Calculated properties

When B on Mg's site next to Na on Mg's site in MgO (space group Fm-3m) (charge +1, spin 1/2, about C1 symmetry, nucleus: Na with 6 O at 2.20 to 2.28 Å, part of the defect, 2.27 Å from the atom with the most spin) is calculated with DD-PBE0 on HSE06 geometries, the ²³Na NQCC is -3.03 MHz and the integrated spin magnetization in the atom's Voronoi volume is 0.003 electrons.

When the band of the antisymmetric C-H stretch of CH3 bonded to N (2 modes per cell) at the reacting site before the step NMe2* → NMe* + CH3* (earlier: NMe2 is adsorbed alone) on bare Ru(0001) (1.0 nm² cell) is calculated with r²SCAN+rVV10 (remark: such values missed their lab check in r2SCAN+rVV10), the intensity-weighted band centre (harmonic) is 3036 cm⁻¹, the fundamental frequency in the Morse oscillator model is 2871 cm⁻¹ and the ω$_{harm}$ (D in place of H) is 2251 cm⁻¹.

When the reaction AsH3(g) → AsH2* + H* (dissociative adsorption; AsH2 goes to the Si atom and H to the Ge atom) at the two atoms of one dimer (bare Si and bare Ge) on clean Si0.5Ge0.5(001)-2×1, strained to the lattice of Si (−2.0%) (2.36 nm² cell) is calculated with transition-state theory on r²SCAN+rVV10 (remark: this method missed its lab check on barriers; one random arrangement of the alloy), the common logarithm of the barrier-crossing frequency per free site, in s⁻¹, from the gas at 1 Torr and 400 °C is 4.1, the common logarithm of the barrier-crossing frequency per free site, in s⁻¹, from the gas at 1 Torr and 600 °C is 3.8, the common logarithm of the barrier-crossing frequency per free site, in s⁻¹, from the gas at 1 Torr and 800 °C is 3.6, the common logarithm of the barrier-crossing frequency per free site, in s⁻¹, from the gas at 1 Torr and 1000 °C is 3.5, the log₁₀ of the first-order rate constant for reaction from the adsorbed state, in s⁻¹, at 400 °C is 7.8 and the log₁₀ of the first-order rate constant for reaction from the adsorbed state, in s⁻¹, at 600 °C is 8.9.

We ran r²SCAN with a full core hole on the mean spectrum of 8 random O atoms in amorphous InGaZnO_x (In/Ga/Zn molar ratio 1/1/2) (melt-quench model no. 8, without defects, 1 eV smearing, energy calibration from the experimental ZnO peak position) (remark: such values missed their lab check; a learned potential made the glass) and found that its rising-edge energy at 0.25 Mb in the O K-edge absorption spectrum is 531.68 eV, its E$_{centroid}$ (O K-edge XAS, 528–548 eV) is 538.43 eV, its 1st peak energy in O K-XANES (of 2 peaks) is 534.0 eV and its E$_{peak}$ (O K-edge XAS, 2nd of 2 peaks) is 538.2 eV.

When one impact of a neutral 25 eV Ar atom on aminated monoclinic HfO2(001), with 3.8 bridging NH2 and 3.8 bridging OH per nm², after adding 3.8 HF per nm² (incident along the normal, on a line that passes 0.12 Å from F 0.3 Å above the top and 1.94 Å from Hf 0.8 Å below the top, slab at 0 K) is calculated with r²SCAN molecular dynamics (remark: not checked against measurements; the total energy wasn't well conserved; one trajectory, not a mean), the KE of reflected Ar is 1.53 eV and the fraction of incident energy retained by the reflected Ar is 6.1 %.

We ran ωB97X-D3(BJ) on gaseous SbCl2(NHtBu)⁻ (doublet, anion of: (tert-butylamido)dichloroantimony) and found that its zero-point energy E$_{ZP}$ is 3.813 eV.

We ran DFT (LDA) on Al$_{0.75}$Sc$_{0.25}$N (wurtzite), Zn content 2.08% and Hf content 2.08% of cation sites (zero pressure, single Al$_{34}$Sc$_{12}$HfZnN$_{48}$ SQS realization, lowest switching path found with all atoms free to move independently, 48 f.u.) (remark: not checked against measurements) and found that its energy barrier for polarization reversal is 68.2 meV per formula unit.

We ran r²SCAN+rVV10 on perovskite BaZrO3 with 6 Sn for Zr in 8 formula units (one quasi-random cell, stress-free, space group P4/mmm, pseudocubic axes a ≤ b ≤ c) (remark: this method missed its lab check) and found that its frequency of the soft mode polarized along a is 131 cm⁻¹, its soft-mode frequency along the b axis is 131 cm⁻¹, its soft TO mode frequency for E ∥ c is 130 cm⁻¹, its ratio of the soft-mode dielectric strength to the ionic permittivity along a is 0.35, its relative contribution of the soft mode to the lattice dielectric constant along b is 0.35 and its Δε$_{soft}$/ε$_{ion}$ along c is 0.30.

We ran r²SCAN ΔSCF on r²SCAN+rVV10 geometries on an O atom (in HO2; bonded to O, and to 2 In of the surface) of the adsorbed product of the step OH* + H2O2 → OOH* + H2O on hydroxylated bixbyite In2O3(111), with 3.4 bridging OH per nm² (coverage 0.56 per nm²) (remark: not checked against measurements; the product may have lower forms) and found that its initial-state contribution to the O 1s XPS shift relative to O bonded to H and O in the isolated H$_2$O$_2$ molecule is -1.30 eV.

When cleavage of SiH$_3$CH$_3$* into SiH$_2$CH$_3$* + H* on a TaSi$_2$(10-12) slab terminated by Si and pre-covered by 7.9 CH$_3$ per nm² (lateral cell area: 1.53 nm²) is calculated with r²SCAN+rVV10//rev-vdW-DF2 (remark: the same calculation in rev-vdW-DF2 missed its lab check on clean surfaces' barriers; the surface itself rearranges; the layer rearranges into a lower form than its reference; an adsorbed state may be short-lived; the layer has a lower arrangement that the search missed; counts from the reactant's rearranged layer; the top may be too high, as its layer is in a higher form than the reactant's; only an estimate, as no saddle converged), the activation energy (E$_a$) relative to the adsorbed reactant state is 0.19 eV.

We ran DFT-PBEsol on polar orthorhombic (Pca21) Hf$_{0.5}$Zr$_{0.5}$O$_2$ (ε = 0% (biaxial), (011) film, Hf$_{16}$Zr$_{16}$O$_{64}$ SQS supercell, uniform P reversal, spacer and polar layers trading places) (remark: not checked against measurements) and found that its energy barrier for polarization reversal is 61.1 meV per formula unit and its ½ΔP on switching, c-axis component is 54.4 μC/cm².

When gaseous BH2I (name: iodoborane) is calculated with G0W0@ωB97X-D3(BJ)//ωB97X-D3(BJ), the binding energy of occupied level 1, counted from the highest, with levels of like energy grouped is 10.0 eV, the binding energy of occupied level 2, counted from the highest, with levels of like energy grouped is 10.6 eV, the binding energy of occupied level 3, counted from the highest, with levels of like energy grouped is 12.3 eV, the binding energy of occupied level 4, counted from the highest, with levels of like energy grouped is 14.0 eV and the binding energy of occupied level 5, counted from the highest, with levels of like energy grouped is 17.4 eV.